Simulation summary

DFT-HSE06 run on theta-Al2O3 (C2/m), F on O's site next to F on O's site, charge +1, spin 1/2, on the O site with 3 Al at a mean 1.83 Å and the O site with 3 Al at a mean 1.79 Å, about C1 symmetry, nucleus: Al with 3 O at 1.75 to 1.80 Å and 1 F at 1.98 Å, 2.71 Å from the atom with the most spin (remark: this charge is never the stable one; the isotropic part lacks core polarization) finished: a_iso(²⁷Al) = 361 MHz, b(²⁷Al) = (A∥ − A_iso)/2 = 22.1 MHz
PBEsol on HSE06 geometries run on beta-Ga2O3 (C2/m), Re-on-Ga substitution (ReGa), charge +2, spin 1, on the Ga site with 6 O at a mean 2.00 Å, about C1 symmetry, nucleus: Re with 6 O at 1.88 to 2.05 Å, part of the defect and with the most spin finished: site spin magnetisation (Voronoi-cell integration) = 1.378 electrons
DFT-r2SCAN run on InGaZnO4 (P2/m), Ga antisite on the Zn site neighboring a W-on-In substitution (GaZn–WIn), ordered cation arrangement, at the In site with 6 O nearest neighbours, mean distance 2.19 Å, net magnetization 1 μB in charge state +3 and 2 μB in charge state +2 (remark: the pair isn't bound at some charges; this method missed its lab check) finished: (+2/+3) thermodynamic transition level above the valence band edge = 1.53 eV, (+2/+3) thermodynamic transition level below the conduction band edge = 0.26 eV
transition-state theory with Eckart tunneling on ωB97M-V//ωB97X-D3(BJ) run on protonolysis reaction Sn(CH3)4(g) + HCl(g) → Sn(CH3)3Cl(g) + CH4(g) (remark: this method missed its lab check on rates) finished: log10 rate constant (cm3 molecule-1 s-1, 100 °C, high-P limit) = -24.9, log10 rate constant (cm3 molecule-1 s-1, 200 °C, high-P limit) = -22.3, log10 rate constant (cm3 molecule-1 s-1, 300 °C, high-P limit) = -20.6, log10 rate constant (cm3 molecule-1 s-1, 400 °C, high-P limit) = -19.3
DFT-r2SCAN run on amorphous Ga-Zn oxide (Ga:Zn = 5:1), O atom (neighbours Ga at 1.87 Å (which has 5 O), Ga at 1.95 Å (6 O), Ga at 1.98 Å (5 O), Ga at 2.34 Å (4 O); 3.74 Å from the defect) at an O vacancy (charge 0; the missing O was bonded to 3 Ga; nearest metals Ga at 1.5 Å, Ga at 1.6 Å, Ga at 2.2 Å, Ga at 3.1 Å and Zn at 3.5 Å) (remark: not checked against measurements; a learned potential made the glass; with the core hole its sign may differ) finished: ΔEB(O 1s, initial state) with respect to the pristine-film O average = -0.05 eV, initial-state contribution to the O 1s binding energy shift, referenced to the same atom with no defect present = -0.49 eV
harmonic transition-state theory on rev-vdW-DF2 run on reaction Ni(tmeda)Cl* + AlH(CH3)2Cl* → NiH(tmeda)Cl* + Al(CH3)2Cl* on Al-terminated NiAl(100), tmeda: tetramethylethylenediamine (remark: this method missed its lab check on barriers; a bond is so stretched that an adsorbate may be little more than its pieces; the barrier may be far too high, as the path may not begin at the reactant's lowest pose; no saddle, as the path falls straight to the products) finished: log10 of the forward rate constant in s⁻¹ at 200 °C, per site at unit coverages = 7.2, log10 of the forward rate constant in s⁻¹ at 300 °C, per site at unit coverages = 8.0, log10 of the forward rate constant in s⁻¹ at 400 °C, per site at unit coverages = 8.6
r2SCAN+rVV10 run on clean (0001) surface of β-Si3N4, O atom (in C5MoO5; bonded to C; one of 3 alike) of reacted Mo(CO)6 (split into C5MoO5 (on N and Si) and CO (on N and Si)), adsorption density 0.67 nm⁻² (remark: the surface is metastable, as it has a lower form; other products may be lower) finished: r(O-C) = 1.14 Å, vertical distance above the highest heavy atom of the adsorbate-free surface = 3.8 Å
DD-PBE0 on HSE06 geometries run on ferroelectric orthorhombic HfO2, Y-on-Hf substitution neighboring the H interstitial (Y_Hf–H_i), charge -1, spin 1/2, about C1 symmetry, nucleus: Y with 7 O at 2.19 to 2.36 Å and 1 H at 2.39 Å, part of the defect, 2.39 Å from the atom with the most spin (remark: this charge is never the stable one; the electron may be partly the host's own) finished: site spin magnetisation (Voronoi-cell integration) = -0.004 electrons
DFT-r2SCAN run on interstitial H in a non-crystalline In-Hf-Zn mixed oxide (In:Hf:Zn = 3:1:2 by moles of metal), averaged across samples (remark: a learned potential made the glass; not checked against measurements; the RPA puts such levels lower in energy; some of its traps are shallow in r2SCAN, and may ionise in a larger cell) finished: defect level +1/-1 below EC (positive = below the CBM), with each charge state at its minimum-energy site = -0.51 eV
PBE0-D3(BJ) run on gas-phase reaction WOF4(NCMe) → WOF4 + MeCN, NCMe: acetonitrile (remark: this method missed its lab check) finished: entropy of reaction, ΔS_rxn (T = 298 K, P = 1 bar) = 139 J/(mol K)
ωB97M-V//r2SCAN+rVV10 run on β-ZrF4(100) + 1 ZrF4 unit, reaction Zr* + 4 F* + 2 SiBr4(g) → ZrF2Br2(g) + 2 SiFBr3(g) at the added Zr atom (originally bonded to 6 F), A = 1.54 nm² per surface cell (remark: r2SCAN+rVV10 missed its lab check on which materials etch) finished: overall energy of reaction per atom etched = 1.40 eV
harmonic transition-state theory on RPBE//rev-vdW-DF2 run on reaction Mo((CH3)3CN)2(N(CH3)2)2* + H* → Mo((CH3)3CN)2(N(CH3)2)* + HN(CH3)2* on Si-terminated Mo5Si3(110) (remark: the saddle is only one stage's, and another may be higher; DFT didn't follow the whole path) finished: log10 of the forward rate constant in s⁻¹ at 200 °C, per site at unit coverages = -1.8, log10 of the forward rate constant in s⁻¹ at 300 °C, per site at unit coverages = 0.8, log10 of the forward rate constant in s⁻¹ at 400 °C, per site at unit coverages = 2.7, log₁₀(k_−1/s⁻¹), reverse step, per site with θ = 1 for each reacting adsorbate, T = 300 °C = 3.6